## BaCaSi4 (space group Pbam)
r2SCAN results
magnitude of the Ca quadrupole coupling constant: 0.982 MHz
max. NQR freq. (Ca): 0.209 MHz